Task: estimate the RPBE result for a single Pd atom adsorbed on Ag(111) (unreacted with the surface) (remark: the same calculation in r2SCAN+rVV10 missed its lab check).
Answer: adatom binding energy E_b, free-atom reference (positive = bound) 2.07 eV

Q: What does GGA-PBEsol give for a single Sn adatom on a free monolayer of MoS2, with one top S in 16 missing (unreacted with the surface) (remark: the same calculation in r2SCAN+rVV10 missed its lab check; the program warned about an electronic state)?
A: The adatom binding energy E_b, free-atom reference (positive = bound) is 3.60 eV.

Q: What does rev-vdW-DF2 give for an adsorbed Co monomer on clean ZrO2(-111) (monoclinic phase) (unreacted with the surface) (remark: the same calculation in r2SCAN+rVV10 missed its lab check; rests on an intact structure that is metastable against reacting with the surface)?
A: The adatom binding energy E_b, free-atom reference (positive = bound) is 1.79 eV.

Q: What does RPBE give for a single Fe adatom on Mo(110)-(2×1)-O with 0.5 ML of O in threefold hollow sites (including any reaction with the surface) (remark: the same calculation in r2SCAN+rVV10 missed its lab check; it reacts with the surface, and a lower structure may well be missing)?
A: The adatom binding energy E_b, free-atom reference (positive = bound) is 2.78 eV.

Q: What does GGA-PBEsol give for a single Ti adatom on clean Ge(100)-p(2×2) with buckled dimers (including any reaction with the surface) (remark: the same calculation in r2SCAN+rVV10 missed its lab check; an atom lies within the surface; it reacts with the surface, and a lower structure may well be missing)?
A: The adatom binding energy E_b, free-atom reference (positive = bound) is 6.17 eV.

Q: What does HSE06+D3(BJ)//r2SCAN+rVV10 give for a single Sn adatom on Si(111), with one CH3 on each top Si atom (unreacted with the surface) (remark: the same calculation in r2SCAN+rVV10 missed its lab check)?
A: The adatom binding energy E_b, free-atom reference (positive = bound) is 0.48 eV.

Q: What does HSE06+D3(BJ)//r2SCAN+rVV10 give for a single Re adatom on uncoated MgO(100) (unreacted with the surface) (remark: the same calculation in r2SCAN+rVV10 missed its lab check)?
A: The adatom binding energy E_b, free-atom reference (positive = bound) is 1.05 eV.

Task: estimate the rev-vdW-DF2 result for an isolated Re adatom on single-layer MoSe2 (unreacted with the surface) (remark: the same calculation in r2SCAN+rVV10 missed its lab check; rests on an intact structure that is metastable against reacting with the surface).
Answer: adatom binding energy E_b, free-atom reference (positive = bound) 1.39 eV

Q: What does r2SCAN+rVV10 give for a single Co adatom on bare hexagonal La2O3(0001) (unreacted with the surface) (remark: this method missed its lab check)?
A: The adatom binding energy E_b, free-atom reference (positive = bound) is 1.77 eV.

Q: What does GGA-PBEsol give for a single Re adatom on hydroxylated monoclinic HfO2(-111), with 2.3 terminal OH and 2.3 bridging OH per nm² (including any reaction with the surface) (remark: the same calculation in r2SCAN+rVV10 missed its lab check; may include a change of the surface itself; it reacts with the surface, and a lower structure may well be missing)?
A: The adatom binding energy E_b, free-atom reference (positive = bound) is 2.77 eV.

Task: estimate the r2SCAN+rVV10 result for an In monomer on the bare WC(0001) surface with W termination (unreacted with the surface) (remark: this method missed its lab check).
Answer: adatom binding energy E_b, free-atom reference (positive = bound) 3.02 eV

Q: What does rev-vdW-DF2 give for a single Au adatom on monolayer MoTe2 (unreacted with the surface) (remark: the same calculation in r2SCAN+rVV10 missed its lab check)?
A: The adatom binding energy E_b, free-atom reference (positive = bound) is 1.27 eV.